DFT results

1. SrNi2P2 (I4/mmm, No. 139): MACE-MPA-0 (machine-learned potential) lowest optical-branch frequency at the BZ center (negative for an imaginary mode) 84.02 1/cm
2. Zn7Al (I4/mmm): PBEsol lowest optical-branch frequency at the BZ center (negative for an imaginary mode) 69.60 1/cm
3. Zr2N2O (I4/mmm, No. 139): PBEsol lowest optical-branch frequency at the BZ center (negative for an imaginary mode) 163.2 1/cm
4. Hf5C4N (I4/m, No. 87): PBEsol lowest optical-branch frequency at the BZ center (negative for an imaginary mode) 151.7 1/cm
5. HgSn3SbAs (P2_1/m, No. 11): PBEsol lowest optical-branch frequency at the BZ center (negative for an imaginary mode) 18.17 1/cm
6. Ta3Mo4Cr (P4/mmm): PBEsol lowest optical-branch frequency at the BZ center (negative for an imaginary mode) 56.70 1/cm
7. Mg2CdS2Se (Cmc2_1, No. 36): MACE-MPA-0+D3(BJ) (machine-learned potential) lowest optical-branch frequency at the BZ center (negative for an imaginary mode) 44.90 1/cm
8. Co3Ni2Si5 (P4/mmm, No. 123): PBEsol lowest optical-branch frequency at the BZ center (negative for an imaginary mode) 68.67 1/cm
9. WFePt2 (P4/mmm, No. 123): MACE-MPA-0 (machine-learned potential) lowest optical-branch frequency at the BZ center (negative for an imaginary mode) 86.90 1/cm
10. HfZr2S3Te3 (P1, No. 1): rVV10 lowest optical-branch frequency at the BZ center (negative for an imaginary mode) 51.89 1/cm
11. Sc2CoSiGe (C2/m, No. 12): PET-OMat-S (machine-learned potential) lowest optical-branch frequency at the BZ center (negative for an imaginary mode) 109.8 1/cm
12. CsK2Au2 (Cmc2_1, No. 36): PBEsol lowest optical-branch frequency at the BZ center (negative for an imaginary mode) 19.05 1/cm
13. Ti4CuSi4 (C2/m): PBEsol lowest optical-branch frequency at the BZ center (negative for an imaginary mode) 124.1 1/cm
14. HfPd2Cu (I4/mmm, No. 139): SevenNet-0 (machine-learned potential) lowest optical-branch frequency at the BZ center (negative for an imaginary mode) 94.41 1/cm
15. Ti2VMo2 (R-3m, No. 166): PBEsol lowest optical-branch frequency at the BZ center (negative for an imaginary mode) 180.2 1/cm
16. Cu7GaAl4 (P-1, No. 2): PET-OMat-S (machine-learned potential) lowest optical-branch frequency at the BZ center (negative for an imaginary mode) 92.07 1/cm